| formula | case | theory | remark | result |
|---|---|---|---|---|
| low-density amorphous InGaZnO4 (4.75 g/cm³) | O atom (bonded to 1 In, 1 Ga and 1 Zn; 3.76 Å from the defect) at an O vacancy holding one H (charge -1; as H on metal; the missing O was bonded to 3 In; nearest metals In at 2.0 Å, In at 2.6 Å, In at 2.9 Å, Zn at 3.1 Å and In at 3.6 Å) | LAK on r²SCAN geometries | such values missed their lab check; a learned potential made the glass; metals trap two of the electrons, and in HSE06 such forms are almost never as stable as charge +1 | ¹⁷O NMR quadrupolar coupling parameter C_Q 4.55 MHz |
| bare m-ZrO2(-111) with adsorbed C2H4 | molecular adsorption, coverage 0.75 nm⁻² | RPBE-D3//r²SCAN+rVV10 | - | adsorption energy E_ads (negative = exothermic) -0.51 eV |